{"compound": "B4Zr3", "space_group": "Immm", "system": "cell parameters taken from Ti3B4", "method": "DFT-LDA", "mean density of states in a window of roughly ±0.2 eV centred on E_F [states/eV per atom]": 0.399}
{"compound": "ReS4W", "space_group": "P-6m2", "method": "HSE06+D3(BJ)", "remark": "doubtful: the run may have ended in a false, metastable or unconverged electronic or spin state", "mean density of states in a window of roughly ±0.2 eV centred on E_F [states/eV per atom]": 0.408}